compound	symmetry	system	functional	electron work function [eV]
PtAgCu2	I4/mmm	(100) surface, 6.0 Å film	HSE06 hybrid DFT	4.75